Calculated properties

## O vacancy with added H near the amorphous SiO2/amorphous InGaZnO4 interface, a-InGaZnO4 side of interface 1, d = 1.3 Å
hybrid DFT (HSE06) results
remark: one site in one model; one charge is only metastable; the glass itself may hold the carrier; the passivant doesn't stay bonded at the defect; includes a wider rearrangement of the stack; this method missed its lab check
transition level above valence band of amorphous InGaZnO4 (+3/+2): 3.39 eV
transition level above valence band of amorphous InGaZnO4 (+3/+1): 2.74 eV

## nitrogen on the oxygen site near the interface of a-Al2O3 on a-InGaZnO4, a-InGaZnO4 side of interface 1, d = 2.5 Å
TASK results
remark: one site in one model; the glass itself may hold the carrier; includes a wider rearrangement of the stack; the same calculation in HSE06 missed its lab check
transition level above valence band of amorphous InGaZnO4 (+1/-1): 0.69 eV

## an O vacancy with added H near the interface of amorphous HfO2 on amorphous InGaZnO4, 2.4 Å into the amorphous InGaZnO4 from interface 1
hybrid DFT (HSE06) results
remark: one site in one model; one charge is only metastable; the glass itself may hold the carrier; the passivant doesn't stay bonded at the defect; includes a wider rearrangement of the stack; its depth differs with its charge; this method missed its lab check
transition level above valence band of amorphous InGaZnO4 (+3/+1): 3.36 eV